Simulation summary

Li3Mn2Cl7 (Cmc21) / r2SCAN+U / effective mass of electrons: 3.80 m_0
orthorhombic BaLaNiSe3 (Cmcm, no. 63) / r2SCAN+rVV10 / effective mass of electrons: 1.90 m_0
C12H9NO4S2 (P-1) / r2SCAN+rVV10 / effective mass of electrons: 4.00 m_0
rhombohedral Tl3ZrSb3S8 (R-3m, no. 166) / r2SCAN+rVV10 / effective mass of electrons: 0.20 m_0
tetragonal La2SeF4 (P4_2/mnm, no. 136) / DFT-r2SCAN / effective mass of electrons: 2.50 m_0
Ba2La3Cu2CmO10 (Amm2) / DFT-r2SCAN / effective mass of electrons: 9.80 m_0
tetragonal CuGaCrO4 (P4_122, no. 91) / r2SCAN+U / effective mass of electrons: 5.50 m_0
monoclinic Pb6In10S21 (C2/m, no. 12) / DFT-r2SCAN / effective mass of electrons: 0.64 m_0
rhombohedral SrLa3Mn3CrO12 (R3, no. 146) / r2SCAN+U / effective mass of electrons: 1.10 m_0
triclinic C18H10FeN4 (P-1, no. 2) / r2SCAN+rVV10 / effective mass of electrons: 28.00 m_0
triclinic C2H8ClN5O (P-1, no. 2) / r2SCAN+rVV10 / effective mass of electrons: 9.20 m_0
orthorhombic La4O4Te3 (Amm2, no. 38) / DFT-r2SCAN / effective mass of electrons: 0.29 m_0
RbLi2(NH2)3 (Cmcm) / r2SCAN+rVV10 / effective mass of electrons: 0.49 m_0
orthorhombic KCu2NbSe4 (Ama2, no. 40) / r2SCAN+rVV10 / effective mass of electrons: 1.90 m_0
triclinic C10H12AgN7O3 (P-1, no. 2) / r2SCAN+rVV10 / effective mass of electrons: 48.00 m_0
monoclinic Cs3AsTe3 (C2/m, no. 12) / r2SCAN+rVV10 / effective mass of electrons: 2.10 m_0
TlIBr4 (C2/c) / r2SCAN+rVV10 / effective mass of electrons: 1.20 m_0
Tl2CrO4 (Pnma) / DFT-r2SCAN / effective mass of electrons: 3.50 m_0
monoclinic Tl2PaNp2Se6 (C2/m, no. 12) / r2SCAN+rVV10 / effective mass of electrons: 2.90 m_0
TiP2S6 (R3) / r2SCAN+rVV10 / effective mass of electrons: 3.10 m_0
triclinic C22H22N4NiO4 (P-1, no. 2) / r2SCAN+rVV10 / effective mass of electrons: 8.80 m_0
HfTiF6 (R-3m) / r2SCAN+U / effective mass of electrons: 2.30 m_0
trigonal Cs3Cd2SnCl9 (P-3m1, no. 164) / r2SCAN+rVV10 / effective mass of electrons: 0.31 m_0
triclinic C18H16Cl4N2O2 (P-1, no. 2) / r2SCAN+rVV10 / effective mass of electrons: 1.20 m_0
tetragonal Cs2KCd2Br7 (I4/mmm, no. 139) / r2SCAN+rVV10 / effective mass of electrons: 0.39 m_0
orthorhombic Ba2AgGaSe5 (Cmc2_1, no. 36) / r2SCAN+rVV10 / effective mass of electrons: 0.52 m_0
monoclinic Pa2MgSb2N2 (C2/m, no. 12) / DFT-r2SCAN / effective mass of electrons: 2.20 m_0
(NH4)2PtI6 (Fm-3m) / r2SCAN+rVV10 / effective mass of electrons: 0.31 m_0
rhombohedral ZrSn(BO3)2 (R-3, no. 148) / DFT-r2SCAN / effective mass of electrons: 1.50 m_0
triclinic tetratitanium heptoxide (P1, no. 1) / r2SCAN+U / effective mass of electrons: 5.00 m_0
monoclinic ferrous hydroxychloride (C2/m, no. 12) / r2SCAN+U / effective mass of electrons: 0.46 m_0
rhombohedral Zn2FeV3O8 (R-3m, no. 166) / r2SCAN+U / effective mass of electrons: 6.40 m_0